* orthorhombic chromium zirconium tantalum carbide CrZrTaC3 (010) surface [No. 44], 4.5 Å film: DFT-PBEsol density of states within about 0.2 eV of the Fermi energy 0.553 states/eV per atom, spin polarisation in the vicinity of the Fermi level 21.21 %, largest atomic spin magnetic moment 0.578 μ_B
* monoclinic intermetallic Ti4CoAl3 (010) surface [No. 8], 7.5 Å film: DFT-r2SCAN density of states within about 0.2 eV of the Fermi energy 1.019 states/eV per atom
* orthorhombic intermetallic RuRhPtAl3 (010) surface [No. 38], 8.3 Å film: r2SCAN+SOC density of states within about 0.2 eV of the Fermi energy 0.387 states/eV per atom
* Li3In2 [R-3m], (10-11) surface, 7.8 Å film: DFT-PBEsol density of states within about 0.2 eV of the Fermi energy 0.424 states/eV per atom
* intermetallic BaSnBi2, (001) film, about 9 Å thick (on the ordered crystal's own axes): rev-vdW-DF2 density of states within about 0.2 eV of the Fermi energy 0.528 states/eV per atom
* tetragonal magnesium germanide Mg3Ge2 (101) surface [No. 96], 9.9 Å film: rMS-RPBEl density of states within about 0.2 eV of the Fermi energy 0.233 states/eV per atom
* PdNiGe2 [P21/m], (010) surface, 7.0 Å film: HISS density of states within about 0.2 eV of the Fermi energy 0.285 states/eV per atom
* tetragonal intermetallic W2Cr (100) surface [No. 139], 7.6 Å film: DFT-PBEsol density of states within about 0.2 eV of the Fermi energy 0.947 states/eV per atom, spin polarisation in the vicinity of the Fermi level 4.61 %, largest atomic spin magnetic moment 1.975 μ_B
* rhombohedral intermetallic Au3In3Sn (10-11) surface [No. 148], 13.1 Å film: DFT-r2SCAN (remark: doubtful) density of states within about 0.2 eV of the Fermi energy 0.371 states/eV per atom
* orthorhombic vanadium germanide V5Ge (010) surface [No. 65], 12.2 Å film: optB88-vdW density of states within about 0.2 eV of the Fermi energy 1.233 states/eV per atom
* trigonal intermetallic PdAuIn2 (10-10) surface [No. 164], 10.9 Å film: DFT-r2SCAN density of states within about 0.2 eV of the Fermi energy 0.452 states/eV per atom
* monoclinic intermetallic VMo4 (100) surface [No. 12], 12.6 Å film: HISS density of states within about 0.2 eV of the Fermi energy 0.489 states/eV per atom